* Mn2FeCo [R3m]: MEAM (force field) shear modulus (VRH average) 49.72 GPa, modulus of elasticity (Hill average) 135.4 GPa, C11 247.8 GPa, C12 125.8 GPa, C13 113.2 GPa, C33 268.0 GPa
* Heusler Co2MnGa [Fm-3m]: vdW-DF-cx magnetization M 1.02 Bohr magnetons per atom [experiment: saturation moment per atom = 1.01 μB (cubic Heusler)]
* intermetallic Mg2Sc2Zr [No. 139]: HSE06 hybrid DFT (remark: doubtful: it includes the strain energy of another functional's geometry) ΔE_f -0.06 eV atom⁻¹
* scandium gallium germanide (Sc3Ga4Ge2) [No. 189]: DFT (PBEsol) ΔE_f -0.58 eV atom⁻¹
* intermetallic Ba5Ga2Al3Sn [No. 187], point defect Tl_Ga, 1 in every 6 substituted: MS0 near-Fermi-level density of states (DOS, window half-width ≈ 0.4 eV) 0.427 states/eV per atom
* intermetallic IrGaAl4 [No. 141], (010) face, thickness t = 6.3 Å: DFT (PBEsol) specific surface energy 1.45 J/m²
* Pt4 S1 Se4 Te3 [No. 1]: r2SCAN+rVV10 near-Fermi-level density of states (DOS, window half-width ≈ 0.4 eV) 0.265 states/eV per atom
* rubidium magnesium bismuth arsenide (Rb4Mg4BiAs3) [No. 107]: SCAN+rVV10 electron effective mass m* 0.13 m_e
* Hf2 S5 Ta1 Te1 [No. 8], freestanding sheet, number of layers: 2: DFT-LDA computed band gap 0.00 eV
* intermetallic AgSnBi [No. 166]: SG4 computed band gap 0.00 eV
* B2 Pb1 Se4 [No. 97], (100) face, thickness t = 7.4 Å: TASK computed band gap 2.59 eV
* intermetallic RhPtPd4, (001) surface slab, film thickness ~13 Å, plane indexed on the ordered lattice, Ag replacing the outermost Pd atoms: DFT (PBEsol) ⟨d_NN⟩ 2.668 Å, out-of-plane distance between the outermost atoms 12.23 Å, distance from a substituted site to the nearest host atom in the film 2.708 Å